Simulation summary

| Crystal | Symmetry | System | Functional | Remark | Result |
|---|---|---|---|---|---|
| Zn₁₃Rh | C2/m, No. 12 | r2SCAN-optimized geometry, lattice parameters a > b > c | r2SCAN + Boltzmann transport with a constant mean free path | this method missed its lab check; a component's sign depends on the scattering that is assumed; the bands' parts of the mean Hall coefficient nearly cancel, so unequal scattering could change even its sign | ordinary Hall effect (OHE) coefficient averaged over orientations at 295 K (weak field, negative for electrons) 1.02 ×10⁻¹⁰ m³/C |
| gas-phase reaction V(SH)4 → V(SH)3 + SH | - | - | PBE0-D3(BJ) | not checked against measurements | ΔH_diss(298 K) of the bond 251.5 kJ mol⁻¹; entropy change of the reaction at 298 K and 1 bar 171 J/(mol K) |